DFT results

- H/Si(001)-(2×1), H-covered everywhere but the reaction site, reaction SiH2Cl2(g) → SiH2Cl* + Cl* (dissociative adsorption) at neighbouring atoms of two dimers in one row (bare Si and bare Si), in-plane supercell area 2.36 nm²: transition-state theory on rev-vdW-DF2//r2SCAN+rVV10 (remark: r2SCAN+rVV10 missed its lab check on barriers) log10[k(800 °C)/s⁻¹], starting from the adsorbed state 11.3, log10[k(1000 °C)/s⁻¹], starting from the adsorbed state 11.4